Computed values

TASK gives interstitial C near the interface of SiO2 on 4H-SiC(1-100) (0.6 Å into the amorphous SiO2 from interface 2, bonded to 1 C + 1 O at charge +2, bonded to 1 C + 2 Si at charge -2) (remark: one site in one model; the same calculation in HSE06 missed its lab check) a transition level above valence band of 4H-SiC (+2/+1) of 0.19 eV, a transition level above valence band of 4H-SiC (+1/0) of 1.45 eV and a transition level above valence band of 4H-SiC (0/-1) of 2.61 eV.